Computed values

cubic ZnSO4 [F-43m, cubic]; r²SCAN; computed minimum direct band gap: 5.207 eV
trigonal ordered In0.5Ga0.5As0.5Sb0.5 [P3m1, trigonal], (0001) in-plane biaxial strain of +1%, no out-of-plane cell relaxation; GGA-PBE; average distance from each atom to its closest neighbor: 2.673 Å; minimum first-shell distance around Sb: 2.709 Å; distance from antimony to the furthest atom in its first coordination sphere: 2.796 Å
trigonal PbHgSeTe [P3m1, trigonal]; GGA-PBEsol (remark: without LO-TO splitting); top zone-centre optical mode: 145 cm-1
tetragonal FeGa2Se4 [I-42m, tetragonal]; PET-OMat-S (machine-learned potential); elastic Debye temperature θD: 232.8 K
ordered Zn0.5Hg0.5Br2, ultrathin sheet, +2.4% equibiaxial in-plane strain; HSE06@PBE; E_vac − E_VBM: 7.64 eV
cubic perovskite LaMnO3, P = 12 GPa; GGA-PBE; lattice parameter a: 3.818 Å; mass density: 7.217 g/cc; average distance from each atom to its closest neighbor: 2.067 Å; minimum first-shell distance around O: 1.909 Å; distance from oxygen to the furthest atom in its first coordination sphere: 1.909 Å; dilatation ΔV/V: -6.373 %; vs experiment: LaMnO3 (phase not stated) at ambient pressure: density = 6600 kg/m³ (298 K, theoretical density from lattice constants)
Ba2ZnN2 [I4/mmm]; HSE06@PBE; computed energy band gap: 1.24 eV
Mo4SSe7 [Cm], at 4 GPa; GFN1-xTB (tight binding); orientationally averaged effective hole mass (harmonic average): 0.941 m_0
orthorhombic Zr2NbN3 [Immm, orthorhombic]; GGA-PBEsol; density of states within about 0.4 eV of the Fermi energy: 0.375 states/eV per atom
trigonal Cd3Zn3S4Se2 [P3m1, trigonal], (0001) biaxial strain, ε = -3%; GGA-PBE; orientationally averaged effective hole mass (harmonic average): 0.380 m_0; strain energy per atom: 15.08 meV per atom; ⟨σ∥⟩ (tension positive): -3.249 GPa
BaHgAs [P63/mmc]; GGA-PBEsol; density of states within about 0.2 eV of the Fermi energy: 0.575 states/eV per atom
monoclinic ordered Sb2Te0.75Se2.25 [Pm, monoclinic], uniaxial [010] strain of +1%, laterally clamped; HSE; computed energy band gap: 0.87 eV
TaNb4N5 [P-6m2]; PET-OMat-S (machine-learned potential); ΔEf: -1.16 eV/atom
orthorhombic ordered Hf0.75Ti0.25Si2 [C222, orthorhombic], (001) biaxial strain, ε = +1%; GGA-PBE; density of states within about 0.4 eV of the Fermi energy: 0.336 states/eV per atom; strain energy per atom: 3.274 meV per atom; ⟨σ∥⟩ (tension positive): 3.340 GPa
triclinic ordered Sn0.5Si0.25Ge0.25O2 [P1, triclinic], (010) biaxial strain, ε = -0.8%; PBE0; computed energy band gap: 5.04 eV
tetragonal NbNi9Zn2 [P4/mmm, tetragonal]; GGA-PBEsol; largest on-site spin moment: 0.398 μ_B
CdF2, ultrathin sheet, +1.6% uniaxial strain along the shortest lattice vector; GGA-PBE; conduction-band effective mass: 0.55 m_0
tetragonal PdPb2 [I4/mcm, tetragonal], +1.5% axial strain in the [001] direction; r²SCAN; density of states within about 0.2 eV of the Fermi energy: 0.492 states/eV per atom
TaSbO5 [P2/m]; SevenNet-l3i5+D3(BJ) (machine-learned potential); G_VRH: 64.77 GPa; isotropic Young's modulus in the Voigt–Reuss–Hill (VRH) scheme: 170.7 GPa
orthorhombic MnSO4 [Cmcm, orthorhombic]; HSE03; largest on-site spin moment: 4.625 μ_B; vs experiment: ordered moment = 4.8 μB (orthorhombic, for Mn, 4.2 K)
orthorhombic SnPb3S4 [Cmmm, orthorhombic], P = 4 GPa; LDA; volume per atom: 23.6 Å³/atom
Pt2GeSi [Pmn21], +2% biaxial strain in the (010) plane; r2SCAN+SOC; DOS at the Fermi level: 0.228 states/eV per atom
rhombohedral ordered Sn1.5Ge1.5As4 [R-3m, rhombohedral], P = 1 GPa; r²SCAN; volume per atom: 24.2 Å³/atom
monoclinic GaAl2N2P [P21, monoclinic]; GLLB-SC; conduction-band effective mass: 0.26 m_0
trigonal Zr2TiN3 [P-3m1, trigonal], (0001) biaxial strain, ε = -1%; GGA-PBEsol; density of states within about 0.2 eV of the Fermi energy: 0.338 states/eV per atom; strain energy per atom: 3.154 meV per atom; ⟨σ∥⟩ (tension positive): -4.627 GPa
BaSrHf2O6 [Cmmm], +1.5% uniaxial strain along [100]; GGA-PBEsol; volume per atom: 14.2 Å³/atom
rhombohedral BiGaSeTe2 [R3m, rhombohedral]; optB88-vdW (remark: without LO-TO splitting); top zone-centre optical mode: 181 cm-1
TiTa5Al2C4 [P3m1]; PET-MAD-S 1.6 (machine-learned potential); incompressibility: 166 GPa
orthorhombic ordered Ga0.4Al0.6P0.4As0.6 [Imm2, orthorhombic], (100) biaxial strain, ε = -3%; GFN1-xTB (tight binding); strain energy per atom: 16.42 meV per atom; ⟨σ∥⟩ (tension positive): -4.002 GPa
monoclinic ordered MnS0.5Te0.5 [Pm, monoclinic]; GGA-PBE (remark: doubtful: the gap is so narrow that the bands may be inverted); conduction-band effective mass: 6.58 m_0
orthorhombic Hf4CN3 [Cmmm, orthorhombic]; TPSS; density of states within about 0.2 eV of the Fermi energy: 0.248 states/eV per atom
trigonal LiGaSSe [P-3m1, trigonal]; PBE+D3(BJ) (remark: doubtful: the cell's symmetry or starting geometry may have kept it from a lower structure); ΔEf: -0.26 eV/atom